{"formula": "Ge3AsP2", "sg": "C2/m, monoclinic", "case": "T/K = 600", "xc": "r2SCAN+rVV10", "cubic force at classical thermal amplitudes (% of harmonic)": 21, "four-phonon share of heat-carrying phonon scattering in per cent": 12, "percent of lattice heat conduction due to interband phonon tunneling": 1}
{"formula": "Ca4Ta2O9", "sg": "P21/c", "case": "at 600 K", "xc": "r²SCAN", "cubic force at classical thermal amplitudes (% of harmonic)": 22, "four-phonon share of heat-carrying phonon scattering in per cent": 19, "percent of lattice heat conduction due to interband phonon tunneling": 58}